Calculated properties

| Formula | Symmetry | Method | Result |
|---|---|---|---|
| PbBiO2(NO3) | Cm | r²SCAN+rVV10 | me* along b 0.88 m₀; electron effective mass along a direction 19° from [10−1] 1.0 m₀; electron effective mass along a direction 19° from [101] 3.1 m₀ |
| Hg(SeH)Br | Cm | r²SCAN+rVV10 | me* along b 0.17 m₀; electron effective mass at 16° from the normal to the bc plane 0.21 m₀; electron effective mass along a direction 16° from [001] 0.84 m₀ |
| C12H11N5O6S | P-1 | r²SCAN+rVV10 | effective electron mass along a direction 14° from [010] 3.3 m₀; electron effective mass at 16° from the normal to the bc plane 9.7 m₀ |
| Co1 I2 O3 Sb2 | P-1, no. 2 | r²SCAN+U+rVV10 | electron effective mass along a direction 9° from [1−10] 0.72 m₀; electron effective mass along a direction 26° from [110] 1.1 m₀; electron effective mass me* at 10° from the (001) normal 4.0 m₀ |
| B2 H8 K1 Rb1 | R-3m, no. 166 | DFT (r2SCAN) | effective mass of conduction electrons within the a–b plane 0.63 m₀; electron effective mass along c 0.62 m₀ |
| Na1 O5 Ta1 V1 | C2/c, no. 15 | r²SCAN+U | me* along b 1.5 m₀; electron effective mass along a direction 20° from [001] 1.6 m₀; electron effective mass at 20° from the normal to the bc plane 2.3 m₀ |
| BaAu2GeSeS3 | P1 | r²SCAN+rVV10 | electron effective mass along a direction 8° from [100] 0.26 m₀; electron effective mass along a direction 7° from [1−1−1] 0.35 m₀; electron effective mass along a direction 5° from [01−1] 0.43 m₀ |
| IrSe2 | P-1 | r²SCAN+rVV10 | electron effective mass along a direction 17° from [1−10] 1.0 m₀; electron effective mass at 23° from the normal to the bc plane 1.7 m₀; electron effective mass me* at 13° from the (001) normal 2.0 m₀ |